First-principles data

LaZn3Al2 (Cmmm), neutral Zn-site vacancy (VZn)
functional: r2SCAN meta-GGA
net magnetic moment of the vacancy supercell relative to the pristine supercell: 0.00 Bohr magnetons

CuRhP2O7 (P2_1)
functional: r2SCAN+rVV10
B0: 84 GPa